Calculated properties

Crystal & Symmetry & Case & Theory & Remark & Result \\
\hline
SrPd2In & P63/mmc & (11-20) surface, 9.2 Å film & r²SCAN & - & work function 3.54 eV \\
La$_{2}$ScPt$_{3}$Si$_{4}$ (lanthanum scandium platinum silicide) & P$\bar{4}$m2, No. 115 & V$_{\mathrm{La}}^{0}$ defect, 30-site supercell & r²SCAN & - & average displacement of first-nearest-neighbor atoms away from the defect site -0.021 Å; maximum change in position of a host atom 0.235 Å \\
ZnSiO$_{3}$ (zinc metasilicate) & R3m, No. 160 & N$_{\mathrm{O}}$ defect (site 1 of 3), 16.7% N doping & GW (G0W0 from r2SCAN) & - & calculated largest spacing between adjacent energy levels near the Fermi level 1.658 eV; calculated electronic gap between occupied and empty levels 1.658 eV \\
SrOsO$_{3}$ (strontium osmium oxide) & C2/m, No. 12 & (001) surface plane, t$_{film}$ = 12.3 Å & r²SCAN & - & IP 4.28 eV \\
NbVO$_{5}$ (niobium vanadium oxide) & P4/nmm, No. 129 & Vac$_{\mathrm{O}}^{0}$ defect (next to 1 Nb), 28-site supercell & GGA-PBEsol & - & calculated largest spacing between adjacent energy levels near the Fermi level 1.817 eV; calculated electronic gap between occupied and empty levels 0.000 eV \\
intermetallic YRhPt & Imma, No. 74 & Y$_{\mathrm{Pt}}^{0}$ defect, pure-element reservoirs, 36-atom supercell & HSE & doubtful: it includes the strain energy of another functional's geometry & defect formation energy 1.72 eV \\
intermetallic Nb$_{2}$Au$_{12}$ZnNi & I4/mmm, No. 139 & - & r²SCAN & - & mass density 16.31 g/cm3; mean nearest-neighbour distance 2.848 Å; unit-cell parameter a 5.710 Å; c 16.70 Å; average bond length from Ni to its 12 closest atoms 2.867 Å; average bond length from Zn to its 12 closest atoms 2.877 Å \\
NiSe2 & I41/amd & Pt substituting for Ni, 1 in 8 & r²SCAN & - & near-Fermi-level density of states (DOS, window half-width ≈ 0.4 eV) 0.384 states/eV per atom \\
TiVSn$_{2}$S$_{8}$ (titanium vanadium tin sulfide) & P2/m, No. 10 & isolated sheet, 2 monolayers & HSE06+D3(BJ) & - & maximum atom-resolved spin moment 1.047 Bohr magnetons \\
intermetallic Pt$_{3}$In (0001) & P6$_{3}$/mmc, No. 194 & t$_{film}$ = 11.5 Å & DFT-LDA & - & work function 5.46 eV \\
Zn$_{3}$Mo$_{2}$O$_{9}$ (zinc molybdenum oxide) & P2$_{1}$/m, No. 11 & - & HSE & - & calculated largest spacing between adjacent energy levels near the Fermi level 4.800 eV; calculated electronic gap between occupied and empty levels 4.800 eV \\
Ge2SSe & P3m1 & Sb substituting for Se, 1 in 9 & rVV10 & - & substitution energy E$_{sub}$ 1.19 eV \\
intermetallic SrNiAl$_{2}$ (110) & Cmcm, No. 63 & t$_{film}$ = 7.7 Å & HSE & - & near-Fermi-level density of states (DOS, window half-width ≈ 0.2 eV) 0.389 states/eV per atom \\
Ba4Ag2N & P21/m & (010) surface, 11.5 Å film & HSE & doubtful: it includes the strain energy of another functional's geometry & E$_{surf}$ 0.30 J/m^2 \\
intermetallic ScPd$_{2}$In$_{2}$ (0001) & P$\bar{3}$m1, No. 164 & t$_{film}$ = 10.9 Å & GGA-PBEsol & - & E$_{surf}$ 1.06 J/m^2 \\
M-europium tantalate & - & Cl$_{\mathrm{O}}$ defect (3-fold site), on 1 of 16 sublattice sites & r²SCAN & - & substitution energy E$_{sub}$ 1.64 eV \\
intermetallic Pt$_{5}$Ag$_{3}$ & Cm, No. 8 & O$_{\mathrm{i}}^{0}$ defect, 32-site supercell & HSE & - & near-Fermi-level density of states (DOS, window half-width ≈ 0.4 eV) 0.506 states/eV per atom \\
Sc$_{2}$IrCrO$_{8}$ (scandium iridium chromium oxide) & Cmmm, No. 65 & V$_{\mathrm{O}}^{0}$ defect (next to 1 Ir and 2 Sc), 24-site supercell & r²SCAN & doubtful & near-Fermi-level density of states (DOS, window half-width ≈ 0.4 eV) 0.259 states/eV per atom; spin polarisation near the Fermi level 56.35 %; total spin moment per cell 4.009 Bohr magnetons; maximum atom-resolved spin moment 1.780 Bohr magnetons \\
LuClBr$_{2}$ & C2/m, No. 12 & - & rev-vdW-DF2 & - & volume per atom 31.7 Å^3/atom \\
Sr$_{2}$FeTaO$_{6}$ (strontium iron tantalum oxide) & P2$_{1}$/c, No. 14 & - & GGA-PBEsol & not the ground state & magnetic moment per atom 0.50 μ_B/atom \\
BaTiO$_{3}$ (barium titanium oxide) & C2/c, No. 15 & (001) surface plane, t$_{film}$ = 8.9 Å & r2SCAN+D3(BJ)-ATM & - & IP 5.72 eV \\
intermetallic Sr$_{2}$Pt$_{3}$Sn & R$\bar{3}$m, No. 166 & Ba$_{\mathrm{Sr}}$ defect, on 1 of 8 sublattice sites & r2SCAN+rVV10 & - & near-Fermi-level density of states (DOS, window half-width ≈ 0.4 eV) 0.432 states/eV per atom \\
intermetallic ScCuGa$_{2}$ & P4/mmm, No. 123 & Lu$_{\mathrm{Sc}}$ defect, on 1 of 8 sublattice sites & HSE & - & substitution energy E$_{sub}$ 0.30 eV \\
intermetallic V$_{5}$Au (100) & Cmmm, No. 65 & t$_{film}$ = 6.5 Å & WC & doubtful: it includes the strain energy of another functional's geometry & E$_{surf}$ 2.78 J/m^2 \\
intermetallic LaYMg$_{5}$Cd & P4/mmm, No. 123 & - & GGA-PBEsol & - & bulk modulus B$_{0}$ 43 GPa \\
Nb5MoN6 & P-31m & - & PET-MAD-S 1.6 (machine-learned potential) & - & shear sound speed (polycrystalline) 5.003 km/s; elastic Debye temperature θ$_{D}$ 746.4 K \\
intermetallic FeNi$_{4}$Al (100) & C2/m, No. 12 & t$_{film}$ = 3.8 Å & r²SCAN & - & work function 4.22 eV \\
yuanjiangite (AuSn) & - & Zn$_{\mathrm{Au}}$ defect, on 1 of 16 sublattice sites & r2SCAN+D3(BJ)-ATM & - & near-Fermi-level density of states (DOS, window half-width ≈ 0.4 eV) 0.316 states/eV per atom \\
O$_{6}$PtSr$_{3}$Zn & R$\bar{3}$c, rhombohedral & boron dopant on a zinc site, 1 in 4 & GGA-PBEsol & - & total spin moment per cell 1 Bohr magnetons; maximum atom-resolved spin moment 0.229 Bohr magnetons \\
Sb$_{6}$STe$_{8}$ & Cm, No. 8 & Te$_{\mathrm{Sb}}^{0}$ defect (site 2 of 4), pure-element reservoirs, 30-atom supercell & r2SCAN+D3(BJ) & - & defect formation energy 1.04 eV \\
Sc$_{2}$GaAl$_{2}$N$_{5}$ (scandium gallium aluminum nitride) & Imm2, No. 44 & Al$_{\mathrm{Sc}}^{0}$ defect (site 1 of 2), 50-site supercell & HISS & - & calculated largest spacing between adjacent energy levels near the Fermi level 4.294 eV; calculated electronic gap between occupied and empty levels 4.294 eV \\
BaCaGeS4 & P21/m & Cl substituting for S (site 1 of 3), 1 in 16 & HSE & - & calculated largest spacing between adjacent energy levels near the Fermi level 1.398 eV; calculated electronic gap between occupied and empty levels 1.398 eV; total spin moment per cell 1 Bohr magnetons; maximum atom-resolved spin moment 0.222 Bohr magnetons \\